Computed values

At the r2SCAN with a full core hole level, an O atom (neighbours Zn at 2.13 Å (which has 4 O), In at 2.16 Å (5 O), In at 2.16 Å (4 O), In at 2.28 Å (5 O); 2.83 Å from the defect) at an O vacancy (charge +2; the missing O was bonded to 3 In; nearest metals In at 2.2 Å, In at 2.3 Å, In at 2.4 Å, Zn at 2.8 Å and Ga at 3.4 Å) in melt-quenched amorphous InGaZnO4 (quench rate 3 K/ps) (1 eV line broadening, absolute energy scale set by the measured peak of ZnO) (remark: such values missed their lab check; a learned potential made the glass; includes a lasting rearrangement of the glass) shows an E_onset (O K-edge, σ = 0.25 Mb) of 531.62 eV, an intensity-weighted mean energy of the O K-edge absorption (528–548 eV) of 537.97 eV, a X-ray absorption peak energy E_p (O K edge, 1st of 2 peaks) of 533.0 eV and an O K-edge XAS peak position (peak 2 of 2) of 536.2 eV.